[r²SCAN] GaAlSb2 in P-4m2, No. 115: calculated least direct gap = 0.89 eV
[r²SCAN] AgZnAuSiTe4 in I-4: density = 6.38 g/cm³, energy above competing phases = 36 meV/atom, cohesive energy = 2.88 eV/atom
[r²SCAN] Sr16HgHf7O32 in P2/m, No. 10: net moment = 0.00 μB/atom
[r2SCAN+U] WO3 in P-42_1m, No. 113: shear modulus = 75 GPa, Young's modulus = 191 GPa
[r²SCAN] Ca6Dy4As6S3 in C2/m, No. 12: electronic permittivity by r2SCAN = 9.06
[r2SCAN+rVV10] As2TeSe2 in Pnma, No. 62: energy of formation = -0.04 eV/atom
[r²SCAN] Cu2ZnGeO4 in C2/m: volume = 11.1 Å³/atom
[HSE] Ca8Ga12O25(O2) in Cmm2: volume = 15.8 Å³/atom
[r²SCAN] HfGe2O6 in C2/c: net moment = 0.00 μB/atom
[HSE] BiAs3O6 in P-3, No. 147: calculated least direct gap = 4.66 eV
[r²SCAN] KCuHfSe3 in Cmcm, No. 63: shear modulus = 24 GPa, Young's modulus = 59 GPa
[r²SCAN] Ti4N5 in P-1, (110) surface: surface energy = 1.23 J/m2